Calculated properties

## bare amorphous Al2O3, reaction Al* + 3 HCl(g) + 2 CO(g) → Al vacancy holding 3 H + AlCl3(CO)2(g) at a top Al atom (originally bonded to 3 O), 1.11 nm² cell
r2SCAN+rVV10 results
remark: not checked against measurements; one patch of a glass that a learned potential made
energy of the overall reaction per atom removed: -3.08 eV

## aqueous-phase reaction between CH₃C(O)OOH and GeH₂(OH)(GeH₃) forming CH₃COOH and GeH₂(OH)(OGeH₃), undissociated molecules at 1 mol/L in pure water, no explicit solvent
DLPNO-CCSD(T)/CBS//B3LYP-D4 plus ωB97M-V/SMD solvation results
remark: checked against only a few measurements
Gibbs free energy of reaction at 25 °C: -378.7 kJ mol⁻¹

## neutral Ar atom interacting with a neutral Zr atom in vacuum, lowest electronic state found
scalar-relativistic r2SCAN results
HOMO energy at 0.6 Å: -3.57 eV
HOMO energy at 0.7 Å: -3.62 eV
HOMO energy at 0.8 Å: -3.78 eV
HOMO energy at 0.9 Å: -3.87 eV
HOMO energy at 1 Å: -3.70 eV
HOMO energy at 1.1 Å: -3.89 eV

## BH3 adsorbed on Si0.5Ge0.5(100)-(2×1), with one H on each dimer atom, coverage 0.82 per nm², intact
r2SCAN+rVV10 results
remark: one random arrangement of the alloy
shortest B(adsorbate)-Si(surface) bond length: 2.23 Å
shortest B(adsorbate)-H(surface) bond length: 1.31 Å
largest change in boron-hydrogen bond length on adsorption: 0.033 Å